Calculated properties

| crystal | space group | case | method | wavenumber of the lowest-lying optical phonon at the Brillouin zone centre (negative if imaginary) [cm^-1] |
|---|---|---|---|---|
| tetragonal Sc2Se | I4/mmm, No. 139 | - | HSE06 | 122.1 |
| hexagonal MgPd5 | P-62m, No. 189 | on the lattice of RuPd5 | r2SCAN | 98.88 |